DFT results

[r²SCAN] HfV8W3 (P3m1), neutral W vacancy (next to 3 Hf, 12 V and 1 W), 36-atom cell: density of states within about 0.4 eV of the Fermi level = 0.912 states/eV per atom
[r²SCAN] Mg3Hf3Zr (P63/m), neutral Hf interstitial, 28-atom cell: density of states within about 0.4 eV of the Fermi level = 0.713 states/eV per atom